Calculations on cleavage along a (100) plane decorated with N interstitials in cubic Mo (space group Im-3m) (2.52 N per nm² or 1 per 4 primitive cells of the plane, neutral cell, cut between atomic planes 1.58 Å apart) with PBEsol on rescaled r²SCAN geometries (remark: not checked against measurements; may be of another magnetic state) yield a change in relaxed work of separation per N atom (bulk-to-surface segregation energy, negative if embrittling) of -2.80 eV, a change in relaxed work of separation ΔW<sub>sep</sub>/W<sub>sep</sub>,0 relative to the pure crystal of -16.2 % and a relaxed W<sub>sep</sub> (total for the two surfaces) of 5.94 J/m^2.